DFT results

formula & method & remark & distance from the Al atom to its nearest neighbour, W (charge -1) [Å] & Bader charge of the Al atom (charge -1) [e] & net spin moment (charge -2) [μB] & distance from the Al atom to its nearest neighbour, W (charge -2) [Å] & Bader charge of the Al atom (charge -2) [e] \\
\hline
Al on Se's site in free-standing monolayer 2H-WSe2 & HSE06 & such sites, shapes and spins missed their lab check & 2.50 & 1.55 & 1 & 2.61 & 1.15 \\